- N on O's site in amorphous InGaZnO4 of low density (4.75 g/cm³), at an O site originally bonded to Ga at 1.83 Å, Zn at 2.00 Å, In at 2.06 Å: HSE06 (remark: a learned potential made the glass; not checked against measurements, and a related check on crystals missed; the RPA puts such levels lower in energy; one site in one model) (1+/1-) defect level below the bottom of the conduction band 0.97 eV